First-principles data

optB88-vdW//r²SCAN+rVV10 predicts that W(CO)6 adsorbed on a full inhibitor layer of (dimethylamino)trimethylsilane (bound by SiMe3(NMe2) + H* → SiC3H9* + C2H7N; 2.8 per nm²) on a-SiO<sub>2</sub> (4.1 OH/nm²) (slab cell with a surface area of 1.45 nm²) (remark: not checked against measurements; one patch of a glass that a learned potential made; the slab has a lower form) has an E<sub>ads</sub> of the molecule (negative = bound) of -0.74 eV.
r²SCAN+rVV10 gives HfCl4 adsorbed on a full inhibitor layer of methanesulfonic acid (bound by MeSO3H + NH2* → CH3SO3* + NH3; 3.4 per nm²) on amorphous Si<sub>3</sub>N<sub>4</sub> with surface densities of 4.3 NH<sub>2</sub> and 4.3 NH per nm² (slab cell with a surface area of 1.16 nm²) (remark: not checked against measurements; one patch of a glass that a learned potential made; the slab has a lower form) an E<sub>ads</sub> of the molecule (negative = bound) of -1.41 eV.
r²SCAN+rVV10 gives tricarbonyl(trimethylenemethane)ruthenium adsorbed on a full inhibitor layer of benzenethiol (bound by PhSH → C6H5S* + ½ H2; 2.8 per nm²) on pristine TiN(100) (slab cell with a surface area of 1.78 nm²) (remark: not checked against measurements; its electronic state is in doubt) an E<sub>ads</sub> of the molecule (negative = bound) of -0.53 eV.
rev-vdW-DF2//r²SCAN+rVV10 gives MoCl5 adsorbed on a full inhibitor layer of butanoic acid (bound by nPrCOOH → C4H7O* + O* + ½ H2; 4.0 per nm²) on pristine W(110) (slab cell with a surface area of 1.48 nm²) (remark: not checked against measurements) an E<sub>ads</sub> of the molecule (negative = bound) of -1.12 eV.